formula & system & theory & mean length of its W-W bonds to the surface (before the kick) [Å] & Bader charge on the kicked W atom before the kick [e] & mean Bader charge on the bonded W neighbors before the kick [e] \\
\hline
clean (100) surface of tungsten & recoil ejection of W from the surface, kick along the outward normal to the W atom, which has 9 W-W bonds to the surface and is outermost, 0.80 nm² cell at 0 K & r2SCAN meta-GGA & 2.90 & -0.13 & -0.02 \\